formula  space group  system  functional  remark  overall reaction energy per atom removed [eV]
solid Cu2O  Pn-3m  etch reaction 1/2 Cu2O(s) + HCl(g) + 2 NH3(g) → CuCl(NH3)2(g) + 0.5 H2O(g)  rev-vdW-DF2//r2SCAN+rVV10  only r2SCAN+rVV10 has a lab check's verdict  -0.51
HfF4(100) with one added HfF4 unit  -  reaction Hf* + 4 F* + 4 HCOOH(g) → Hf(HCOO)4(g) + 4 HF(g) at the added Hf atom (originally bonded to 6 F), 1.52 nm² cell  ωB97M-V//r2SCAN+rVV10  r2SCAN+rVV10 missed its lab check on which materials etch  2.65
bulk NiO  Fm-3m  etch reaction NiO(s) + 2 Htfac(g) → Ni(tfac)2(g) + H2O(g) (tfac = trifluoroacetylacetonate)  ωB97M-V//r2SCAN+rVV10  only r2SCAN+rVV10 has a lab check's verdict; another spin state is close in energy  0.53
MnCl2(10-14) facet  -  reaction Mn* + 2 Cl* + CH3CN(g) → Mn vacancy + MnCl2(CH3CN)(g) at a top Mn atom (originally bonded to 5 Cl), in-plane supercell area: 1.58 nm2  HSE06-D3(BJ)//r2SCAN+rVV10  not checked against measurements  2.15
solid ZnF2  P42/mnm  etch reaction ZnF2(s) + PEt3(g) → ZnF2(PEt3)(g)  RPBE//r2SCAN+rVV10  only r2SCAN+rVV10 has a lab check's verdict  0.45
β-ZrF4(100) slab with one ZrF4 unit added  -  reaction Zr* + 4 F* + CF3COOH(g) → ZrF3(CF3COO)(g) + HF(g) at the added Zr atom (originally bonded to 6 F), in-plane supercell area: 1.54 nm2  HSE06-D3(BJ)//r2SCAN+rVV10  r2SCAN+rVV10 missed its lab check on which materials etch  1.91
CuCl(110) facet  -  reaction Cu* + Cl* + SMe2(g) → Cu vacancy + CuCl(SMe2)(g) at a top Cu atom (originally bonded to 3 Cl), in-plane supercell area: 1.60 nm2  RPBE//r2SCAN+rVV10  not checked against measurements; the whole slab distorted, so it may not be the real surface  -0.06
chlorinated monoclinic HfO2(-111) surface at a Cl coverage of 9.2 nm⁻²  -  reaction Hf* + 4 Cl* + 2 Hacnac(g) → Hf vacancy + HfCl2(acnac)2(g) + 2 HCl(g) (acnac = 4-iminopent-2-en-2-olate) at a top Hf atom (originally bonded to 4 O and 3 Cl), in-plane supercell area: 1.31 nm2  rev-vdW-DF2//r2SCAN+rVV10  r2SCAN+rVV10 missed its lab check on which materials etch; includes the strain of a crowded layer; may include a rearrangement of the surface  0.25
fluorinated (111) surface of cubic bixbyite In2O3, 3.4 F atoms/nm²  -  reaction In* + 3 F* + 3 Htfac(g) → In vacancy + In(tfac)3(g) + 3 HF(g) (tfac = trifluoroacetylacetonate) at a top In atom (originally bonded to 3 O and 3 F), in-plane supercell area: 1.78 nm2  RPBE//r2SCAN+rVV10  r2SCAN+rVV10 missed its lab check on which materials etch  3.24
F-covered monoclinic ZrO2(-111), 18.0 F atoms/nm²  -  reaction Zr* + 4 F* + 2 NMe3(g) → Zr vacancy + ZrF4(NMe3)2(g) at a top Zr atom (originally bonded to 6 F; already out on the surface, 6.4 Å from its lattice site), 1.33 nm² cell of a rebuilt version of the surface  rev-vdW-DF2//r2SCAN+rVV10  not checked against measurements; the surface has many rebuilt forms, and lower ones may exist; the surface is metastable, as it has a lower form  0.14
Ga2O3(010) (β phase, bare surface)  -  reaction Ga* + 3 HCl(g) + en(g) → Ga vacancy holding 3 H + GaCl3(en)(g) (en = ethylenediamine) at a top Ga atom (originally bonded to 3 O), in-plane supercell area: 1.37 nm2  HSE06-D3(BJ)//r2SCAN+rVV10  not checked against measurements; the surface is metastable, as it has a lower form  -5.61
ScF3(100) at its fivefold site  -  reaction Sc* + 3 F* + H2O(g) → Sc vacancy + ScF2(OH)(g) + HF(g) at a top Sc atom (originally bonded to 5 F), 1.62 nm² cell  rev-vdW-DF2//r2SCAN+rVV10  r2SCAN+rVV10 missed its lab check on which materials etch; includes a rearrangement of the surface; the vacancy's form may be peculiar to r2SCAN+rVV10  5.63
solid SnF4  I4/mmm  etch reaction SnF4(s) + CO(g) → SnF4(CO)(g)  HSE06-D3(BJ)//r2SCAN+rVV10  only r2SCAN+rVV10 has a lab check's verdict  1.46
sixfold-coordinated site on the α-AlF3 (01-12) surface  -  reaction Al* + 3 F* + 3 HI(g) → Al vacancy + AlI3(g) + 3 HF(g) at a top Al atom (originally bonded to 6 F), in-plane supercell area: 1.92 nm2  ωB97M-V//r2SCAN+rVV10  r2SCAN+rVV10 missed its lab check on which materials etch  6.49
fluorinated rutile SnO2(110), with 9.3 F per nm²  -  reaction Sn* + 4 F* + 2 PEt3(g) → Sn vacancy + SnF4(PEt3)2(g) at a top Sn atom (originally bonded to 5 O and 1 F), 1.29 nm² cell  ωB97M-V//r2SCAN+rVV10  not checked against measurements; sensitive to the slab's thickness  3.21
AgCl(100) facet  -  reaction Ag* + Cl* + pyridine(g) → Ag vacancy + AgCl(py)(g) (py = pyridine) at a top Ag atom (originally bonded to 4 Cl), in-plane supercell area: 1.81 nm2  HSE06-D3(BJ)//r2SCAN+rVV10  not checked against measurements; the whole slab distorted, so it may not be the real surface  1.50
solid LaCl3  P63/m  etch reaction LaCl3(s) + 2 H2O(g) → LaCl(OH)2(g) + 2 HCl(g)  RPBE//r2SCAN+rVV10  only r2SCAN+rVV10 has a lab check's verdict  2.63
solid CuCl2  C2/m  etch reaction CuCl2(s) + Htfac(g) → CuCl(tfac)(g) + HCl(g) (tfac = trifluoroacetylacetonate)  r2SCAN+rVV10  -  1.62
solid MgCl2  R-3m  etch reaction MgCl2(s) + 2 SMe2(g) → MgCl2(SMe2)2(g)  RPBE//r2SCAN+rVV10  only r2SCAN+rVV10 has a lab check's verdict  0.28
SrF2(111) facet  -  reaction Sr* + 2 F* + en(g) → Sr vacancy + SrF2(en)(g) (en = ethylenediamine) at a top Sr atom (originally bonded to 7 F), in-plane supercell area: 1.29 nm2  RPBE//r2SCAN+rVV10  not checked against measurements  3.99
adatom-bearing Ni(111)  -  reaction Ni* + Htfac(g) → Ni(tfac)(g) + 0.5 H2(g) (tfac = trifluoroacetylacetonate) at the added Ni atom (originally bonded to 3 Ni), in-plane supercell area: 1.30 nm2  r2SCAN+rVV10  not checked against measurements  1.20
GaF3(01-12) at its sixfold site  -  reaction Ga* + 3 F* + 2 Zn(C2H5)2(g) → Ga vacancy + GaF(C2H5)2(g) + 2 ZnF(C2H5)(g) at a top Ga atom (originally bonded to 6 F), 2.01 nm² cell  RPBE//r2SCAN+rVV10  r2SCAN+rVV10 missed its lab check on which materials etch  1.19
solid NiCl2  R-3m  etch reaction NiCl2(s) + 2 NH3(g) → Ni(NH2)2(g) + 2 HCl(g)  RPBE//r2SCAN+rVV10  only r2SCAN+rVV10 has a lab check's verdict; another spin state is close in energy; its electronic state is in doubt  2.75
BaF2(111) facet  -  reaction Ba* + 2 F* + 2 H(Me2amd)(g) → Ba vacancy + Ba(Me2amd)2(g) + 2 HF(g) (Me2amd = N,N'-dimethylacetamidinate) at a top Ba atom (originally bonded to 7 F), in-plane supercell area: 1.48 nm2  RPBE//r2SCAN+rVV10  r2SCAN+rVV10 missed its lab check on which materials etch  5.96